Calculated properties

[rev-vdW-DF2] atomic H adsorbed on Al-terminated γ-TiAl(110) precovered with 8.8 C per nm², 1.37 nm² cell (remark: the surface itself rearranges; the layer rearranges into a lower form than its reference; the layer has a lower arrangement that the search missed; may include a further rebuilding of the surface; the layer is metastable): d(H_ads–Al_surf), shortest = 1.71 angstrom, d(H_ads–Ti_surf), shortest = 1.95 angstrom
[rev-vdW-DF2] AlH(CH3)2 adsorbed on Al-terminated Al3Ta(110) precovered with 7.2 Br per nm², 1.4 nm² cell (remark: the surface itself rearranges; the layer rearranges into a lower form than its reference; may include a further rebuilding of the surface): d(H_ads–Al_surf), shortest = 1.66 angstrom, longest Al-C bond length in the adsorbate = 1.96 angstrom, d_Al–H of the adsorbed species = 1.76 angstrom